Simulation summary

Gd2Li2In [P4/mbm] was studied in MACE-MPA-0 (machine-learned potential), where its G_H equals 15.10 GPa, its VRH-averaged elastic modulus E equals 39.67 GPa, its elastic tensor component C11 equals 49.18 GPa, its elastic tensor component C12 equals 35.50 GPa, its elastic tensor component C13 equals 23.66 GPa and its elastic tensor component C33 equals 55.48 GPa.
ordered In0.5Ga0.5S [P3m1] was studied in HSE06+D3, where its theoretical density equals 4.251 g/cm³, its mean distance to the closest neighbouring atom equals 2.425 Å, its lattice parameter a equals 3.716 Å, its length of lattice vector c equals 16.25 Å and its mean distance d_avg of the 3 nearest atoms from the S site equals 2.425 Å.
Within MACE-MPA-0 (machine-learned potential), Cd2PtO4 [Cmmm] is found to have a cell volume per atom of 14.7 Å^3/atom.
Mg2Y3Sn [P-3m1] ((0001)-plane biaxial strain: -1.2%) was studied in hybrid DFT (HSE06), where its theoretical energy band gap equals 0.00 eV.
CaPdSb [P6_3/mmc] was studied in DFT (r2SCAN), where its DOS near E_F (about ±0.2 eV) equals 0.849 states/eV per atom.
O [Cmme] was studied in TASK, where its theoretical minimum direct band gap equals 1.689 eV.
BaSiO3 [R-3m] was studied in SCAN, where its theoretical minimum direct band gap equals 4.560 eV.
Within r²SCAN+SOC, In3Ag2Co2Sb3 [P3m1] is found to have a cell volume per atom of 21.3 Å^3/atom.